{"formula": "NiCo2RuSi8", "sg": "#8", "case": "P = 4 GPa", "xc": "r²SCAN+rVV10", "computed band gap [eV]": 0.00}
{"formula": "Mo2SSe2Te", "sg": "#156", "xc": "rSCAN", "computed band gap [eV]": 0.48}
{"formula": "AgCdPO4", "sg": "#63", "case": "ε_biax = -0.5% in the (001) plane", "xc": "HSE06@PBE", "computed band gap [eV]": 2.76}
{"formula": "TiSSe", "sg": "#156", "case": "same cell size and shape as ZrSSe", "xc": "hybrid DFT (HSE06)", "computed band gap [eV]": 0.93}